Simulation summary

Li2O4Rb2Th (space group C2/m, monoclinic), under biaxial strain of +2.25% in the (010) plane, other dimensions fixed by HSE06+BSE => refractive index at 589 nm including excitonic effects 1.911
Ba4PtP (space group P2/m) by r2SCAN => shortest P–neighbor distance in the first coordination shell 3.146 Å, distance from phosphorus to the furthest atom in its first coordination sphere 3.175 Å